{"compound": "Ti2W2C3", "space_group": "C2/m, No. 12", "method": "MACE-MPA-0 (machine-learned potential)", "remark": "without LO-TO splitting", "highest-frequency Γ mode without LO–TO splitting [1/cm]": 681}
{"compound": "Zr4Cr2Ti5Mn", "space_group": "Amm2, No. 38", "method": "r²SCAN", "remark": "doubtful: it includes the strain energy of another functional's geometry", "ΔH_mix relative to Zr2CrMn3 (P63/mmc) and Zr2CrTi3 (P63/mmc) [meV atom⁻¹]": 25.38}
{"compound": "V2FePt6", "space_group": "P-62m", "system": "neutral Fe-on-V antisite, 27-atom cell", "method": "PBEsol", "remark": "not the ground state", "average outward breathing displacement of the defect's nearest neighbours [Å]": 0.006, "maximum host-atom displacement [Å]": 0.021}
{"compound": "CaYAuAg", "space_group": "F-43m, No. 216", "system": "neutral antisite Ag on the Au sublattice, 32-atom host supercell", "method": "SCAN+rVV10", "density of states N(E) averaged over approximately EF ± 0.4 eV [states/eV per atom]": 0.623}
{"compound": "Hf6NiPd5Ga6", "space_group": "P-6", "system": "close pair", "method": "r2SCAN+rVV10", "density of states N(E) averaged over approximately EF ± 0.4 eV [states/eV per atom]": 0.365, "pair interaction energy (negative = attractive) [eV]": -0.061}
{"compound": "Hg2Zn2S3Te", "space_group": "Pm, No. 6", "system": "Br dopant on a Te site (next to 3 Hg and 1 Zn), substituted fraction x = 1/4", "method": "HSE06", "substitution energy E_sub [eV]": -0.1}
{"compound": "eta-carbide-type Ti4Ni2O", "system": "F dopant on an O site, substituted fraction x = 1/4", "method": "HSE06", "substitution energy E_sub [eV]": 2.1}
{"compound": "Zr2BTe", "space_group": "P6_3/mmc, No. 194", "system": "neutral vacant Te site, 32-atom cell, chemical potentials of the pure elements", "method": "PBEsol", "ΔEf [eV]": 3.4}
{"compound": "In3Se3S", "space_group": "R-3m, No. 166", "method": "PET-MAD-S 1.6 (machine-learned potential)", "formation energy from the elements [eV atom⁻¹]": -0.6}
{"compound": "ZnP2", "space_group": "Pna2_1, No. 33", "system": "(010)-oriented surface, 10.2 Å thick", "method": "LDA", "work function [eV]": 4.9}
{"compound": "Ta5Ga3", "space_group": "I4/mcm, No. 140", "method": "GAM", "calculated bandgap [eV]": 0.0}
{"compound": "MoPt5Cu4", "space_group": "P4/mmm, No. 123", "system": "Pd dopant on a Pt site (site 2 of 3), 20% Pd doping", "method": "LDA", "density of states N(E) averaged over approximately EF ± 0.4 eV [states/eV per atom]": 0.892}
{"compound": "Ba2Pd6AlAs", "space_group": "R-3m", "system": "In substituting for Al, 1 in 4", "method": "PBEsol", "substitution energy E_sub [eV]": 0.8}
{"compound": "Zr5C4N", "space_group": "C2/m", "system": "Ge substituting for C (site 2 of 2), 1 in 12", "method": "LDA", "remark": "doubtful: it includes the strain energy of another functional's geometry", "substitution energy E_sub [eV]": 2.4}
{"compound": "Ba6Hf3ZrO14", "space_group": "Amm2, No. 38", "method": "r²SCAN", "formation energy from the elements [eV atom⁻¹]": -3.6}
{"compound": "La2Pd6B", "space_group": "P-3m1, No. 164", "method": "r²SCAN", "lattice parameter a [Å]": 5.861, "unit-cell parameter c [Å]": 5.364, "ρ_calc [g/cm^3]": 9.646, "mean distance to the closest neighbouring atom [Å]": 2.340, "shortest interatomic distance [Å]": 2.170}
{"compound": "inverse Heusler Mn2CoGe", "space_group": "F-43m, No. 216", "system": "Pb dopant on a Ge site, substituted fraction x = 1/8", "method": "r²SCAN", "remark": "doubtful", "substitution energy E_sub [eV]": 1.5}
{"compound": "triclinic TlSbS2", "system": "As dopant on a S site (site 4 of 4), substituted fraction x = 1/16", "method": "BLYP", "remark": "doubtful: it includes the strain energy of another functional's geometry", "substitution energy E_sub [eV]": 1.8}
{"compound": "NaCd2InS4", "space_group": "I-42m", "system": "(100) surface, 12.1 Å film", "method": "PBEsol", "surface energy per unit area [J m-2]": 0.6}
{"compound": "Sc3Ir2Zn", "space_group": "P4/mmm, No. 123", "system": "(101)-oriented surface, 6.1 Å thick", "method": "r²SCAN", "surface energy per unit area [J m-2]": 2.1}
{"compound": "NaBC", "space_group": "P63/mmc", "system": "Sr substituting for Na, 12.5% Sr", "method": "HSE06", "remark": "doubtful", "calculated largest gap near EF [eV]": 1.050, "net magnetic moment of the simulation cell (spin only) [Bohr magnetons]": 0.444, "highest spin moment of any atom [Bohr magnetons]": 0.035}
{"compound": "MoPd5", "space_group": "P-62m", "method": "EAM (force field)", "remark": "without LO-TO splitting", "highest-frequency Γ mode without LO–TO splitting [1/cm]": 198}
{"compound": "B2 TiRu", "space_group": "Pm-3m, No. 221", "system": "Sc dopant on a Ru site, 25% Sc doping", "method": "optB88-vdW", "density of states N(E) averaged over approximately EF ± 0.4 eV [states/eV per atom]": 0.963}
{"compound": "Mo3Re2S10", "space_group": "Cm, No. 8", "system": "freestanding sheet, 2-layer-thick film", "method": "HSE06+D3(BJ)", "calculated bandgap [eV]": 0.5}
{"compound": "LiCa4B3N6", "space_group": "Im-3m, No. 229", "method": "HSE06", "calculated largest gap near EF [eV]": 3.343, "calculated occupied-unoccupied gap [eV]": 3.343}
{"compound": "InGa7Sb8", "space_group": "Cm, No. 8", "system": "As dopant on a Sb site (site 8 of 8), substituted fraction x = 1/24", "method": "mBEEF", "remark": "doubtful: it includes the strain energy of another functional's geometry", "substitution energy E_sub [eV]": -0.2}
{"compound": "AlB5N6", "space_group": "C2, No. 5", "method": "MACE-MPA-0 (machine-learned potential)", "formation energy from the elements [eV atom⁻¹]": -1.1}
{"compound": "Mo2SeTe3", "space_group": "C2/m, No. 12", "system": "freestanding sheet, 1-layer", "method": "rev-vdW-DF2", "remark": "doubtful", "electron affinity (EA) [eV]": 3.8}
{"compound": "Y3Se2", "space_group": "R-3m, No. 166", "system": "(11-20)-oriented surface, 3.9 Å thick", "method": "r²SCAN", "work function [eV]": 3.0}
{"compound": "XA-type Fe2CoSi", "method": "r2SCAN+rVV10", "calculated bandgap [eV]": 0.0}
{"compound": "YScSi", "space_group": "I4/mmm, No. 139", "system": "(001)-oriented surface, 7.6 Å thick", "method": "PBEsol", "work function [eV]": 2.7}
{"compound": "Zr6ZnBiSb", "space_group": "P-6, No. 174", "method": "rSCAN", "density of states N(E) averaged over approximately EF ± 0.4 eV [states/eV per atom]": 0.645}